DFT results

According to LAK on r2SCAN geometries, an In atom (neighbours O at 2.06, 2.11, 2.17, 2.19 and 2.25 Å; nearest metal Zn at 2.99 Å; 4.74 Å from the defect) at an O vacancy (charge +1; the missing O was bonded to 2 In and 1 Ga; nearest metals Ga at 1.8 Å, In at 2.3 Å, In at 2.6 Å, Zn at 2.7 Å and Ga at 3.1 Å) in low-density a-InGaZnO4 (ρ = 4.75 g/cm³) (remark: not checked against measurements; a learned potential made the glass; the isotropic part lacks core polarization; this form is never the stable one in HSE06) has an isotropic hyperfine constant A_iso of ¹¹⁵In of 67.0 MHz, a principal hyperfine parameter A_ii of ¹¹⁵In (smallest in magnitude) of 64.9 MHz, an intermediate-magnitude principal value of the ¹¹⁵In hyperfine tensor of 65.1 MHz and an A_max(¹¹⁵In) (hyperfine principal value of largest magnitude) of 71.0 MHz. At the LAK on r2SCAN geometries level, an In atom (neighbours O at 2.07, 2.11, 2.21, 2.27, 2.35 and 2.58 Å; nearest metal Zn at 3.04 Å; 5.05 Å from the defect) at an O vacancy holding one H (charge 0; as H on metal; the missing O was bonded to 1 In, 1 Ga and 1 Zn; nearest metals Ga at 1.8 Å, Zn at 1.9 Å, In at 2.7 Å, Zn at 3.0 Å and Zn at 3.3 Å) in amorphous In-Ga-Zn oxide (In:Ga:Zn = 2:1:2) (remark: not checked against measurements; a learned potential made the glass; it may ionize in a larger cell; the isotropic part lacks core polarization; this form is never the stable one in HSE06) shows an isotropic hyperfine constant A_iso of ¹¹⁵In of 78.0 MHz, a principal hyperfine parameter A_ii of ¹¹⁵In (smallest in magnitude) of 75.0 MHz, an intermediate-magnitude principal value of the ¹¹⁵In hyperfine tensor of 75.0 MHz and an A_max(¹¹⁵In) (hyperfine principal value of largest magnitude) of 83.0 MHz. According to HSE06 on r2SCAN geometries, an In atom (neighbours O at 2.03, 2.03, 2.07 and 2.29 Å; nearest metal Ga at 3.23 Å; 2.6 Å from the defect) at an O vacancy (charge +1; the missing O was bonded to 2 In and 1 Ga; nearest metals Ga at 1.9 Å, In at 2.2 Å, In at 2.6 Å, In at 3.5 Å and In at 3.7 Å) in amorphous InGaZnO_x (In/Ga/Zn molar ratio 3/1/1) (remark: not checked against measurements; a learned potential made the glass; it may ionize in a larger cell; this method's Ga and In couplings were 30 to 70% too small in two measured radicals; the isotropic part lacks core polarization; this form is never the stable one in HSE06) has an isotropic hyperfine constant A_iso of ¹¹⁵In of 226 MHz, a principal hyperfine parameter A_ii of ¹¹⁵In (smallest in magnitude) of 224 MHz, an intermediate-magnitude principal value of the ¹¹⁵In hyperfine tensor of 224 MHz and an A_max(¹¹⁵In) (hyperfine principal value of largest magnitude) of 229 MHz. At the r2SCAN meta-GGA level, an In atom (neighbours O at 2.13, 2.17, 2.18, 2.26, 2.26 and 2.38 Å; nearest metal Ga at 3.31 Å; 4.84 Å from the defect) at an O vacancy holding one H (charge 0; as H on metal; the missing O was bonded to 1 In and 2 Ga; nearest metals Ga at 1.6 Å, Ga at 1.7 Å, In at 2.9 Å, Ga at 3.1 Å and Ga at 3.2 Å) in amorphous In-Ga oxide (In:Ga = 1:2) (remark: not checked against measurements; a learned potential made the glass; this method's Ga and In couplings were 30 to 70% too small in two measured radicals; the isotropic part lacks core polarization; this form is never the stable one in HSE06) shows an isotropic hyperfine constant A_iso of ¹¹⁵In of 101 MHz, a principal hyperfine parameter A_ii of ¹¹⁵In (smallest in magnitude) of 98.0 MHz, an intermediate-magnitude principal value of the ¹¹⁵In hyperfine tensor of 98.0 MHz and an A_max(¹¹⁵In) (hyperfine principal value of largest magnitude) of 107 MHz.